Calculations on YBS3 (C2/m) with DFT-r2SCAN yield an average distance from the Y site to its 8 nearest neighbors of 2.882 Å.
Calculations on monoclinic yttrium niobate with DFT-r2SCAN yield an average distance from the Y site to its 8 nearest neighbors of 2.359 Å.